Calculated properties

Task: estimate the RPBE-D3//r2SCAN+rVV10 result for CH2F2 adsorbed on α-cristobalite SiO2(101) with 2.4 OSiMe3 and 2.4 OH per nm² (coverage 0.61 per nm², intact) (remark: not checked against measurements; one of several forms of this termination).
Answer: E_ads (negative for stable adsorption) -0.33 eV

Task: estimate the scalar-relativistic Hartree-Fock result for an isolated system of one neutral hydrogen atom and one neutral neon atom (lowest state found, referenced to the free atoms) (remark: not checked against measurements).
Answer: interaction energy at a separation of 0.05 Å 2137.5 eV, interaction energy at a separation of 0.07 Å 1381.4 eV, interaction energy at a separation of 0.1 Å 843.0 eV, interaction energy at a separation of 0.125 Å 604.0 eV, interaction energy at a separation of 0.15 Å 450.3 eV and interaction energy at a separation of 0.2 Å 267.9 eV

Q: What does r2SCAN give for a Ga atom (with a share of the trapped electrons; neighbours O at 1.87, 1.91 and 1.95 Å; nearest metal Ga at 2.52 Å; 1.26 Å from the defect) at an O vacancy (charge 0; the missing O was bonded to 3 Ga; nearest metals Ga at 1.3 Å, Ga at 1.7 Å, Ga at 2.4 Å, Ga at 3.3 Å and Ga at 3.7 Å) in amorphous Ga2O3 (remark: a learned potential made the glass)?
A: The gain ΔN_s in sphere-integrated s-state occupation, referenced to the same atom in the defect-free system is 0.16.

Task: estimate the rev-vdW-DF2//r2SCAN+rVV10 result for the reaction SiMe3(NMe2) → C5H14NSi* + H* (by C-H scission; SiMe3(NMe2) = (dimethylamino)trimethylsilane) on bare Cu(111) (0.88 nm² cell) (remark: not checked against measurements).
Answer: reaction energy from the separated reactants to the adsorbed products -0.09 eV

Q: What does HSE06 give for an O vacancy near the interface of amorphous Al2O3 on amorphous In3GaZn2O8 (5.2 Å into the amorphous In3GaZn2O8 from interface 2, at a site bonded to 2 In + 2 Zn) (remark: one site in one model; one charge is only metastable; the glass itself may hold the carrier; a lower structure may be missing; this method missed its lab check; includes rebonding)?
A: The ε_vert(+1→+2) − E_VBM(a-In3GaZn2O8) is 0.96 eV, the ionic relaxation energy in charge state +2 after a vertical transition from charge state +1 is 1.96 eV and the configuration-coordinate difference ΔQ between the +2 and +1 charge states is 13.5 amu^½ Å.

Q: What does optB88-vdW//r2SCAN+rVV10 give for the reaction O-H* + Hf(MeCp)2Me(OMe) → O-Hf(MeCp)2Me* + MeOH (Hf(MeCp)2Me(OMe) = methoxo(methyl)bis(methylcyclopentadienyl)hafnium) on a-Al2O3 (7.2 OH/nm²) (lateral cell area: 2.22 nm²) (remark: not checked against measurements; one patch of a glass that a learned potential made; the slab has a lower form)?
A: The reaction energy from the separated reactants to the adsorbed products is -1.59 eV, the ΔE, separated reactants → separated products is -0.97 eV and the product desorption energy is 0.62 eV.

Q: What does scalar-relativistic r2SCAN give for an isolated system of one neutral indium atom and one neutral tantalum atom (lowest state found, referenced to the free atoms) (remark: not checked against measurements; lacks spin-orbit coupling, which matters here)?
A: The interaction energy at a separation of 1.8 Å is 9.187 eV, the interaction energy at a separation of 2 Å is 3.281 eV, the interaction energy at a separation of 2.2 Å is 0.202 eV, the interaction energy at a separation of 2.4 Å is -1.158 eV and the interaction energy at a separation of 2.6 Å is -1.731 eV.

Task: estimate the scalar-relativistic Hartree-Fock result for an isolated system of one neutral aluminum atom and one neutral manganese atom (lowest-energy spin-unrestricted solution found) (remark: unlike r2SCAN's).
Answer: net number of unpaired spins at a separation of 2 Å 8 and net number of unpaired spins at a separation of 2.2 Å 8

Q: What does HSE06 (relaxed in HSE06) give for interstitial O in amorphous In-Zn oxide (In:Zn = 5:1) (at a site where it rests at charge 0 as a peroxide ion, with O bonded to In at 2.19 Å, In at 2.20 Å, In at 2.64 Å, and O bonded to In at 2.13 Å, In at 2.29 Å) (remark: a learned potential made the glass; not checked against measurements, and a related check on crystals missed; one site in one model; includes a lasting rearrangement of the glass)?
A: The effective correlation energy U is -0.64 eV.

Task: estimate the transition-state theory on r2SCAN+rVV10 result for (1-ethyl-1,4-cyclohexadiene)(ethylbenzene)ruthenium adsorbed on a full inhibitor layer of acetic acid (bound by AcOH → C2H3O2* + ½ H2; 7.6 per nm²), less one molecule per cell, on bare ruthenium(0001) (1.57 nm² surface unit cell, gas-phase pressure of 10 Pa) (remark: not checked against measurements; with estimated vibrations).
Answer: log10 θ_mol,eq (fractional, non-reactive) at 250 °C -10.3

Q: What does HSE06 on r2SCAN geometries give for a Ga atom (neighbours O at 1.81, 1.85 and 1.86 Å; H at 1.57 Å; nearest metal Zn at 3.10 Å; 1.57 Å from the defect) at an O vacancy holding two H (charge +1; as two H on metals; the missing O was bonded to 2 Ga and 2 Zn; nearest metals Ga at 2.0 Å, Zn at 2.0 Å, Zn at 2.3 Å, Ga at 2.4 Å and Ga at 3.3 Å) in gallium zinc oxide (amorphous, 5 Ga per 1 Zn) (remark: a learned potential made the glass; this method's Ga and In couplings were 30 to 70% too small in two measured radicals; the isotropic part lacks core polarization; this form is never the stable one in HSE06)?
A: The a_iso for ⁶⁹Ga is 151 MHz, the ⁶⁹Ga principal HFCC (smallest in magnitude) is 140 MHz, the ⁶⁹Ga hyperfine tensor eigenvalue of second-largest magnitude is 141 MHz and the largest-magnitude principal value of the ⁶⁹Ga hyperfine tensor is 173 MHz.

Task: estimate the PBEsol on HSE06 geometries result for N_Si in beta-Si3N4 in P63/m (charge -2, spin 1/2, about C1 symmetry, nucleus: Si with 4 N at 1.72 to 1.77 Å, 2.8 Å from the atom with the most spin).
Answer: Voronoi spin population of the atom 0.018 electrons

Task: estimate the r2SCAN result for Co on Zr's site in monoclinic ZrO2 in P21/c (net spin 5 μB at charge 0 and 4 μB at charge -1) (remark: the spin is unsure; the host also self-traps holes; such barriers missed their lab check, and real ones can be far lower).
Answer: classical barrier for hole capture at charge state -1 (configuration-coordinate diagram) 0.00 eV and Marcus activation energy for hole capture by the defect in charge state -1 0.00 eV

Task: estimate the transition-state theory on r2SCAN+rVV10 result for the reaction O-H* + AlMe3 → O-AlMe2* + CH4 (AlMe3 = trimethylaluminium) on a-HfO2 (6.7 OH/nm²) (1.19 nm² surface unit cell, gas-phase pressure of 10 Pa) (remark: this method missed its lab check on sticking probabilities; one patch of a glass that a learned potential made).
Answer: Arrhenius activation energy referenced to the adsorbed state at 250 °C 0.23 eV, log10 of the frequency factor for reaction of the adsorbed molecule in s⁻¹ at 250 °C 13.1, common logarithm of the forward reaction rate coefficient (per second, from the adsorbed state) at 250 °C 10.9, log10 k_r (reverse reaction, k_r in s⁻¹) at 250 °C -7.4 and log10 of the reaction probability at 250 °C 0.0

Task: estimate the DLPNO-CCSD(T)/CBS//B3LYP-D4 plus ωB97M-V/SMD solvation result for the reaction producing HfCl(OH)3 plus Y(OH)3(H2O) from Y(OH)2(OHf(OH)3)(H2O) and HCl in aqueous medium (undissociated species, c = 1 mol/L, pure H2O as implicit solvent only) (remark: checked against only a few measurements).
Answer: reaction free energy at 25 °C -22.9 kJ mol⁻¹

Task: estimate the dielectric-dependent range-separated hybrid r2SCAN result for F adsorbed on free-standing single-layer GaSe (remark: the same atoms are lower as another defect; such values missed their lab check).
Answer: E(+/0) - E_VBM 1.26 eV, donor ionization energy (+/0) 2.47 eV, CTL (+1/0) w.r.t. vacuum -5.53 eV, acceptor ionization energy (0/-) 2.09 eV, E_CBM - E(0/-) 1.64 eV and CTL (0/-1) w.r.t. vacuum -4.70 eV